DFT results

Within r2SCAN+rVV10, 1T-MnSe2 (P-3m1) is found to have a reflectivity (450 nm) of 45 %, a reflectivity (550 nm) of 45 %, a reflectivity (633 nm) of 43 % and a reflectivity (650 nm) of 43 %.